{"compound": "an isolated pair of neutral Fe and Mo atoms", "system": "lowest electronic state found, relative to the separate atoms", "method": "scalar-relativistic MP2", "remark": "not checked against measurements", "interatomic potential at 0.7 Å [eV]": 527.5, "interatomic potential at 0.8 Å [eV]": 289.7, "interatomic potential at 0.9 Å [eV]": 163.9}
{"compound": "amorphous indium-zinc oxide (1:3 In:Zn)", "system": "H atom (of a hydroxyl; nearest O at 1.012 and 1.62 Å; its O has Zn at 1.98 Å (which has 3 O), In at 2.18 Å (5 O), Zn at 2.21 Å (5 O)) at an O vacancy holding two H (charge +2; as one H on metal and a hydroxyl; the missing O was bonded to 1 In and 3 Zn; nearest metals Zn at 1.9 Å, Zn at 1.9 Å, In at 2.4 Å, Zn at 2.5 Å and Zn at 3.0 Å)", "method": "HSE06 on r2SCAN geometries", "remark": "such values missed their lab check, which had only other elements; a learned potential made the glass", "NQCC C_Q for ²H [MHz]": 0.171, "quadrupolar asymmetry": 0.04}
{"compound": "solid Mg(C5H5)2", "system": "molecular crystal, space group P21/c, 2 formula units per primitive cell, hypothetical packing copied from the Fe analogue", "method": "rev-vdW-DF2", "remark": "this method missed its lab check on differences between like compounds; probably too high, as the crystal has no thermal expansion or disorder; a very soft mode may overstate the entropy and pressure", "entropy change from crystal to vapour at 298 K and a pressure of 1 bar [J/(mol K)]": 176}
{"compound": "Al(N(CH3)2)2Cl* → Al(N(CH3)2)2* + Cl* on the Al/Rh-terminated RhAl(110) surface", "method": "RPBE//rev-vdW-DF2", "reaction barrier measured from the adsorbed reactant [eV]": 0.41, "energy of the activated complex relative to the reactant in the gas phase [eV]": -0.69}
{"compound": "(100) HfF4", "system": "ligand transfer F* + Hacac → acac* + HF, which hands acac to a top Hf atom (originally bonded to 6 F), cell area 1.52 nm²", "method": "r2SCAN+rVV10", "ZPE(TS) − ZPE(adsorbed state) [eV]": -0.12, "ΔZPE of the transition state relative to the separated reactants [eV]": -0.07, "zero-point energy contribution to the adsorption energy prior to reaction [eV]": 0.05, "zero-point energy correction to the reaction energy, from separated reactants to separated products [eV]": -0.09}
{"compound": "amorphous indium-zinc oxide (2:1 In:Zn)", "system": "O atom (bonded to 1 In and 3 Zn at 1.92 to 2.14 Å), non-defective cell, melt-quench realization 2", "method": "r2SCAN with semicore states", "remark": "such values missed their lab check; a learned potential made the glass", "electric quadrupole coupling constant C_Q of the O-17 nucleus [MHz]": 1.38}
{"compound": "formation of SiH3* and H* from SiH4* on the Co/Si-terminated CoSi(100) slab with Co preadsorbed at an areal density of 20.5 nm⁻²", "system": "A = 1.17 nm²", "method": "harmonic transition-state theory on optB88-vdW//rev-vdW-DF2", "remark": "the same calculation in rev-vdW-DF2 missed its lab check on clean surfaces' barriers; an adsorbed state may be short-lived; the barrier may be too low, as DFT didn't follow the whole path", "lg(k_rev/s⁻¹) at 300 °C, site-normalised, unit coverages": 4.9}
{"compound": "titanium disilicide (TiSi2)", "space_group": "Fddd", "system": "substitutional aluminum impurity at the silicon site (AlSi)", "method": "DFT-r2SCAN", "Al Bader charge [e]": 0.99, "Al magnetic moment [μB]": 0.0, "V_rel [Å³]": 3.8, "d_min(Al-Si) [Å]": 2.55, "d_min(Al-Ti) [Å]": 2.61}
{"compound": "AlSb", "space_group": "F-43m", "system": "interstitial As", "method": "r2SCAN+rVV10", "As–Al nearest-neighbour bond length for charge 0 [Å]": 2.39, "As–Al nearest-neighbour bond length for charge -1 [Å]": 2.34}
{"compound": "gas-phase reaction SbH2(NHMe) → SbH2 + NHMe", "method": "ωB97M-V//PBE0-D3(BJ)", "remark": "not checked against measurements", "bond dissociation enthalpy, ΔH_298 [kJ mol⁻¹]": 226.4, "ΔG (298 K, 1 bar) [kJ mol⁻¹]": 178, "ΔG (500 K, 1 bar) [kJ mol⁻¹]": 145, "ΔG (700 K, 1 bar) [kJ mol⁻¹]": 113}
{"compound": "CCCHCCHCC adsorbed on the Ru (10-15) facet", "method": "optB88-vdW//rev-vdW-DF2", "remark": "the same calculation in rev-vdW-DF2 missed its lab check", "formation energy with CH4(g) and H2(g) as reference states [eV]": 7.49}
{"compound": "gas-phase reaction AlF3(NHMe2) → AlF3 + HNMe2", "method": "r2SCAN-D4//PBE0-D3(BJ)", "remark": "this method missed its lab check", "bond dissociation enthalpy, ΔH_298 [kJ mol⁻¹]": 190.8}
{"compound": "gaseous HfPhCl3⁺", "system": "doublet, cation of: trichloro(phenyl)hafnium", "method": "ωB97X-D3(BJ)", "centre-to-ligand Hf–C distance [Å]": 2.335, "centre-to-ligand Hf–Cl distance [Å]": 2.288, "narrowest C–Hf–Cl angle [degrees]": 104, "maximum bond angle θ(C-Hf-Cl) [degrees]": 105, "angle Cl-Hf-Cl [degrees]": 114}
{"compound": "TlCu6S4", "space_group": "I4/mmm", "system": "r2SCAN structure", "method": "DFT-HSE06", "average Fermi velocity [×10⁵ m/s]": 3.51}
{"compound": "atomic Cl adsorbed on dried amorphous SiO2, with strained, exposed Si and 1.4 free OH per nm²", "system": "surface coverage 0.69 /nm²", "method": "RPBE-D3//r2SCAN+rVV10", "remark": "the same calculation in r2SCAN+rVV10 missed its lab check; one small patch, and a learned potential made the glass; the surface is metastable, as it has a lower form", "adsorption energy (negative if bound) [eV]": -1.11, "adsorption energy referenced to half a gas-phase Cl2 molecule [eV]": 0.19}
{"compound": "a free-standing (0001) film of 5 cation layers cut from wurtzite (P63mc) ZnO", "system": "bare, faces named by its polarization as cut", "method": "one-shot HSE06 on r2SCAN+rVV10 orbitals and geometries", "remark": "not checked against measurements; the film left that phase as it relaxed, and what it became depends on the search; the k-mesh can miss a band edge", "ionization potential (IP) on the positive-polarization side [eV]": 6.44, "ionization energy (IE) at the face with negative polarization charge [eV]": 6.46, "E_ea (positively polarised face) [eV]": 3.39, "electron affinity (negative polarization face) [eV]": 3.41, "calculated E_g (counting any surface states) [eV]": 3.05}
{"compound": "the gas-phase ion-pair formation e⁻ + GaMeBr → GaBr⁻ + CH3⁺ + e⁻", "method": "CCSD(T)//ωB97X-D3(BJ)", "remark": "not checked against measurements", "thermochemical threshold E_th(0 K) [eV]": 10.33}
{"compound": "a-In–Ga–Zn–O with cation ratio In:Ga:Zn = 2:1:2", "system": "O atom (neighbours Ga at 1.87 Å (which has 4 O), Ga at 1.88 Å (4 O), Zn at 2.16 Å (5 O); 1.51 Å from the defect) at an O vacancy (charge +2; the missing O was bonded to 2 In, 1 Ga and 1 Zn; nearest metals Zn at 1.9 Å, Ga at 2.0 Å, In at 2.4 Å, In at 2.6 Å and Ga at 3.3 Å)", "method": "r2SCAN ΔSCF", "remark": "not checked against measurements; a learned potential made the glass; without the cell's charged background, about 0.2 eV higher per unit of positive charge", "XPS chemical shift ΔE_b of the O 1s level relative to its mean in the defect-free film [eV]": 0.68}
{"compound": "a-InGaZnO4 at a low density of 5.24 g/cm³", "system": "Zn atom (bonded to 4 O; 3.07 Å from the defect) at interstitial H (charge -1; as H on metal; nearest metals Zn at 1.6 Å, Zn at 1.7 Å, Ga at 2.7 Å, Zn at 3.1 Å and In at 3.1 Å)", "method": "LAK on r2SCAN geometries", "remark": "such values missed their lab check; a learned potential made the glass; usually not the lowest form at this charge", "C_Q(⁶⁷Zn) [MHz]": 6.7}
{"compound": "EtCOOH adsorbed on bare W(110)", "system": "non-dissociative adsorption, θ = 0.88 nm⁻²", "method": "r2SCAN+rVV10", "remark": "this method missed its lab check", "adsorption energy (negative if bound) [eV]": -2.18}
{"compound": "a-In–Ga–Zn–O with cation ratio In:Ga:Zn = 3:2:1", "system": "O atom (bonded to 3 In and 1 Ga; 3.30 Å from the defect) at interstitial H (charge -1; as a hydroxyl; nearest metals Zn at 2.5 Å, Ga at 2.5 Å, In at 2.7 Å, In at 2.8 Å and Ga at 3.0 Å)", "method": "HSE06 on r2SCAN geometries", "remark": "such values missed their lab check; a learned potential made the glass; metals trap two of the electrons, and in HSE06 such forms are almost never as stable as charge +1", "electric quadrupole coupling constant C_Q of the O-17 nucleus [MHz]": 2.92}
{"compound": "Tc + Cd system (two neutral atoms in free space)", "system": "lowest state identified, spin-unrestricted SCF", "method": "scalar-relativistic Hartree-Fock", "remark": "unlike r2SCAN's", "twice the total spin projection (2S_z) at 0.45 Å": 5, "twice the total spin projection (2S_z) at 0.6 Å": 3, "twice the total spin projection (2S_z) at 0.7 Å": 3, "twice the total spin projection (2S_z) at 1.4 Å": 3, "twice the total spin projection (2S_z) at 1.5 Å": 3, "twice the total spin projection (2S_z) at 1.6 Å": 5}
{"compound": "Σ13 (431)[-111] symmetric tilt grain boundary in rock-salt MgO", "method": "DFT-r2SCAN", "radius of the largest interstitial hole, to the nearest nucleus [Å]": 2.02}
{"compound": "reaction SiCl3N(CH3)2* → SiCl2N(CH3)2* + Cl* on Si-terminated ZrSi2(021) (axes c < a < b)", "method": "harmonic transition-state theory on optB88-vdW//rev-vdW-DF2", "remark": "the same calculation in rev-vdW-DF2 missed its lab check on barriers", "log10(k_f/s⁻¹) at 200 °C": 7.3, "log10(k_f/s⁻¹) at 300 °C": 8.1, "log10(k_f/s⁻¹) at 400 °C": 8.8, "lg(k_rev/s⁻¹) at 300 °C, site-normalised, unit coverages": -3.6, "common logarithm of the reaction probability per molecule striking the surface from the gas at 300 °C": -2.7}